DFT results

compound, space group, case, method, remark, result
hexagonal lanthanum oxide, -, "substitutional Hf impurity at the La site complexed with a substitutional N impurity at the O site, charge +1, spin 1/2, on the O site with 6 La at a mean 2.73 Å, about C1 symmetry, nucleus: La with 6 O at 2.35 to 2.75 Å and 1 N at 2.82 Å, 2.82 Å from the atom with the most spin", r²SCAN on HSE06 geometries, this charge is never the stable one; the isotropic part lacks core polarization, ¹³⁹La Fermi contact hyperfine coupling 22.6 MHz; anisotropic HF constant b of ¹³⁹La (defined by A∥ = a + 2b) 14.7 MHz
zero-bias MIM junction of FE Hf0.5Zr0.5O2(001) (Pca2_1) with W(110) on both sides, -, "8 cation planes thick, ordered alloy, bcc W strained to fit the film, abrupt single-domain model, polarization counted from cubic fluorite, with Sr in place of all the outermost cations and 1 O removed for each outermost cation at its top interface, polarized toward the top interface, at the interface that the polarization points toward", r²SCAN+rVV10, not checked against measurements; the film became distorted at an interface; the film reconstructed here, distance along the interface normal from the film's last cations to the 1st electrode layer 3.26 Å; buckling Δz of the first electrode plane 0.06 Å; σ_Bader (electrode half next to the interface) -2.91 e/nm²
gold (Au), Fm-3m, "F bound to a monovacancy, vacancy creation plus F insertion beside 12 Au, HF dissociating to supply F and give off H2", r²SCAN+rVV10 on rescaled r²SCAN geometries, not checked against measurements, E_sol (no ZPE) 1.69 eV
CdTe (F-43m) with P on 3.12% of the Te sites (4.5×10²⁰ cm⁻³), -, "periodic array of neutral dopants, at the undoped r2SCAN+rVV10 lattice, no spin-orbit coupling", TASK on r²SCAN geometries, not checked against measurements, theoretical undoped host band gap 1.981 eV